Calculated properties

In2C3N6 in C2/m (+3% uniaxial strain along [100], other dimensions held) was studied in HSE06, where its lowest optical phonon at the zone centre (negative if imaginary) equals -68.34 cm⁻¹.

Within LDA, Mg3Rh2Cu in Cmmm is found to have a density of states within about 0.2 eV of the Fermi level of 0.228 states/eV per atom.

Within TM, Cu3Ir in I4/mmm is found to have a density of states within about 0.2 eV of the Fermi level of 0.789 states/eV per atom and a mean Fermi velocity of 2.358 10⁵ m/s.

BiCuO2 in P63/mmc (on the lattice of YCuO2) was studied in TM, where its calculated smallest direct gap equals 1.426 eV.

HfMoS3Te in P3m1 was studied in rVV10 (remark: without LO-TO splitting), where its highest zone-center phonon equals 406 cm⁻¹.

Within rVV10, SnSTe in C2/m (-0.8% biaxial strain in the (100) plane) is found to have a volume of 29 Å³ per atom.

LiHg2TlS4 in I-42m was studied in optB88-vdW, where its bulk modulus equals 41 GPa.

Within PET-OMat-S (machine-learned potential), La5Ag in P4/mmm (remark: without LO-TO splitting) is found to have a highest zone-center phonon of 90 cm⁻¹.

Within r2SCAN, ordered Cd0.5Zn0.5Rh in Fm-3m is found to have a density of states within about 0.2 eV of the Fermi level of 0.673 states/eV per atom.

Mg2BeZnS4 in R3m was studied in PBEsol, where its density equals 2.674 g/cm³, its mean distance to the nearest neighbour equals 2.278 Å, its lattice constant a equals 3.784 Å, its lattice constant c equals 75.49 Å and its mean distance from the Zn site to its 4 nearest neighbours equals 2.319 Å.

Within rSCAN, TiAg2 in P6/mmm is found to have a volume of 17 Å³ per atom.

HgGa2Se2 in R-3m was studied in LDA (remark: doubtful: it relaxed to a cell whose proportions differ from the given one's by over 8%), where its volume equals 25 Å³ per atom.

ZnSiN2 in I-42d was studied in PBEsol (remark: without LO-TO splitting), where its highest zone-center phonon equals 883 cm⁻¹.

Within r2SCAN, W2VSi2 in P4/mbm is found to have a density of states within about 0.2 eV of the Fermi level of 0.739 states/eV per atom.

Within WC, RhCuAl2 in Fm-3m is found to have a density of states within about 0.2 eV of the Fermi level of 0.351 states/eV per atom and a mean Fermi velocity of 8.511 10⁵ m/s.

CrHfAs2 in P-3m1 was studied in HSEsol, where its calculated band gap equals 0.0 eV.

Within HSE06, Sn2PbSi in C2/m is found to have a calculated band gap of 0.0 eV.

wurtzite SiC (-1.5% biaxial strain in the (11-20) plane) was studied in DD-r2SCANH, where its calculated band gap equals 3.4 eV. As measured, unstrained SiC (2H, P63mc) has a band gap of 3.2 eV.

Within HSE06, CoPS in Pmn21 (-2% uniaxial strain along [100]) is found to have a calculated smallest direct gap of 1.695 eV, an energy relative to the unstrained cell of 4.272 meV/atom and a uniaxial stress, positive in tension of -5.116 GPa.

W4AlGe in I422 was studied in HSE06, where its density of states within about 0.2 eV of the Fermi level equals 0.469 states/eV per atom, its shear modulus (Hill average) equals 116.4 GPa, its Young's modulus (Hill average) equals 305.5 GPa, its elastic constant C11 equals 411.1 GPa, its elastic constant C12 equals 230.3 GPa and its elastic constant C13 equals 187.4 GPa.

Within r2SCAN, TiNbGaC in P-6m2 is found to have a density of states within about 0.2 eV of the Fermi level of 0.295 states/eV per atom.

TaIr2Au in Immm was studied in r2SCAN, where its volume equals 16 Å³ per atom.

TaNbMoAl in P4mm was studied in LAK, where its density of states within about 0.2 eV of the Fermi level equals 0.537 states/eV per atom and its mean Fermi velocity equals 3.362 10⁵ m/s.

Within PBEsol+DMFT, MnGa2O4 in P-3m1 (remark: not the ground state) is found to have a largest lasting moment of a d shell in the paramagnet of 4.823 μB and a largest instantaneous moment of a d shell of 4.840 μB.